When a (010)-oriented surface of CoWP (space group Pnma) (3.7 Å slab) is calculated with rev-vdW-DF2, the workfunction is 4.80 eV.
We ran r2SCAN on a (101)-oriented surface of CuO (space group P4_2/mmc) (7.6 Å slab) and found that its workfunction is 5.45 eV. Measurements on CuO (C2/c) find a work function of 5.34 eV (photoemission).
When a (100)-oriented surface of Au2SnTe3 (space group Imm2) (6.8 Å slab) is calculated with PBE, the workfunction is 4.44 eV.
When the (11-20) surface of TaW2C3 (space group P-6m2) (5.9 Å film) is calculated with PBEsol, the workfunction is 4.48 eV.
We ran TPSS on Ga substituting for W in a sheet of WMoS4 (with 25% gallium) and found that its workfunction is 5.63 eV.
We ran PBEsol on a (110)-oriented surface of TaAs (space group I4_1md) (7.3 Å slab) and found that its workfunction is 4.32 eV.
When the (11-20) surface of TiAs (space group P63/mmc) (3.6 Å film) is calculated with PBE, the workfunction is 4.87 eV.
We ran r2SCAN on a (110)-oriented surface of β-SbO2 (space group C2/c) (7.9 Å slab) and found that its workfunction is 6.55 eV.